{"compound": "Br3GeLi", "space_group": "No. 148", "method": "DFT-r2SCAN", "ε∞": 4.63}
{"compound": "Bi2Cs2S5Zn", "space_group": "No. 62", "method": "DFT-r2SCAN", "ε∞": 6.19}
{"compound": "tetragonal barium peroxide", "method": "DFT-HSE06", "ε∞": 3.21, "lowest zone-center optical phonon frequency [1/cm]": 156, "maximum phonon frequency ω_max at Γ (with NAC) [1/cm]": 960}
{"compound": "BaCO3", "space_group": "P63mc", "method": "DFT-r2SCAN", "ε∞": 2.73, "lowest zone-center optical phonon frequency [1/cm]": 88, "maximum phonon frequency ω_max at Γ (with NAC) [1/cm]": 1542, "mean wavenumber of the polar vibrational modes [1/cm]": 166}
{"compound": "SrSiF6", "space_group": "R-3m", "method": "DFT-r2SCAN", "ε∞": 2.13}
{"compound": "9R-barium germanate", "method": "DFT-r2SCAN", "ε∞": 3.96, "lowest zone-center optical phonon frequency [1/cm]": 82, "maximum phonon frequency ω_max at Γ (with NAC) [1/cm]": 730, "mean wavenumber of the polar vibrational modes [1/cm]": 148}
{"compound": "LiS2Sc", "space_group": "No. 156", "method": "DFT-r2SCAN", "ε∞": 5.42, "lowest zone-center optical phonon frequency [1/cm]": 166, "maximum phonon frequency ω_max at Γ (with NAC) [1/cm]": 489, "frequency of the softest polar mode [1/cm]": 166, "static birefringence": 1.41}
{"compound": "bismuth oxyiodate", "space_group": "No. 29", "method": "DFT-r2SCAN", "ε∞": 5.19, "lowest zone-center optical phonon frequency [1/cm]": 44, "maximum phonon frequency ω_max at Γ (with NAC) [1/cm]": 784, "mean wavenumber of the polar vibrational modes [1/cm]": 65, "ionic contribution to the static dielectric constant": 25.2}
{"compound": "F3HHf", "space_group": "No. 166", "method": "DFT-r2SCAN", "ε∞": 3.75, "frequency of the lowest-lying optical mode [1/cm]": -205, "maximum phonon frequency ω_max at Γ (with NAC) [1/cm]": 1587, "highest principal index of refraction": 2.29, "largest principal value of Z*(Hf) [e]": 6.10}
{"compound": "La2Si6O15", "space_group": "P63/m", "method": "DFT-r2SCAN", "ε∞": 2.73, "lowest zone-center optical phonon frequency [1/cm]": 53, "maximum phonon frequency ω_max at Γ (with NAC) [1/cm]": 1186}
{"compound": "lithium triborate", "space_group": "No. 122", "method": "DFT-r2SCAN", "ε∞": 2.03}
{"compound": "Al2ILiSe3", "space_group": "No. 8", "method": "DFT-r2SCAN", "ε∞": 4.62}